First-principles data

CoPtSi4 (P4/mmm), (101) surface, 12.8 Å film | PBE | specific surface energy: 1.1 J m⁻²
WMoN (I41md), (110) surface, 7.5 Å film | SevenNet-l3i5 (machine-learned potential) | specific surface energy: 2.6 J m⁻²
GaAl4P4As (R3m), (11-20) surface, 7.8 Å film | SCAN (remark: doubtful: it includes the strain energy of another functional's geometry) | specific surface energy: 1.0 J m⁻²
potassium hydride (Fm-3m), (001) facet, 11.2 Å film | PBEsol | specific surface energy: 0.2 J m⁻²
Al3Sb2P (I-4m2), (100) facet, 6.4 Å film | PBE | specific surface energy: 0.6 J m⁻²
Hf2Zr3C2N3 (Immm), (010) surface, 9.1 Å film | PET-OMAD-S (machine-learned potential) | specific surface energy: 1.6 J m⁻²
tungsten zirconium silicide WZrSi2 (Pmc21), (010) facet, 5.0 Å film | r²SCAN+SOC (remark: doubtful: it includes the strain energy of another functional's geometry) | specific surface energy: 2.0 J m⁻²
gallium aluminum antimonide GaAlSb2 (Cm), (010) facet, 5.5 Å film | PBE | specific surface energy: 0.2 J m⁻²
Cd5S3Te2 (I-4m2), (100) surface, 6.6 Å film | PBE+D4 (remark: doubtful: it includes the strain energy of another functional's geometry) | specific surface energy: 0.5 J m⁻²
platinum palladium nickel silicide PtPd3Ni2Si3 (Amm2), (010) facet, 21.1 Å film | LDA (remark: doubtful: it includes the strain energy of another functional's geometry) | specific surface energy: 2.5 J m⁻²
Al5P3As2 (R3m), (11-20) facet, 7.9 Å film | MACE-MPA-0 (machine-learned potential) | specific surface energy: 0.7 J m⁻²
Pb5S3Se2 (R-3m), (11-20) facet, 4.2 Å film | MACE-MPA-0 (machine-learned potential) | specific surface energy: 0.2 J m⁻²